First-principles data

WCrO4 (space group Immm)
functional: DFT-HSE06
maximum local spin moment: 2.570 μ_B

Cd2HgZnTe2SeS (space group Pmm2)
functional: r2SCAN+D3(BJ)+SOC
enthalpy of formation: -0.53 eV per atom

Cs2GaF5 (space group P4/mmm)
functional: PBEsol+D3(BJ)
mean atomic volume: 20.5 Å3/atom

Ca2DyO3 (space group P-3m1)
functional: DFT-HSE06
magnetization M: 0.70 μB/atom